First-principles data

DD-PBE0 on HSE06 geometries run on monoclinic HfO2 (P21/c), W on Hf's site next to a vacancy of O, charge 0, spin 1, on the O site with 4 Hf at a mean 2.20 Å, about C1 symmetry, nucleus: Hf with 7 O at 2.04 to 2.25 Å, 3.4 Å from the atom with the most spin finished: net spin on the atom (in its Voronoi cell) = 0.007 electrons